Computed values

Formula, Symmetry, Method, Formation energy per atom [eV per atom]
Pb4Se3Te, C2/m, r2SCAN, -0.63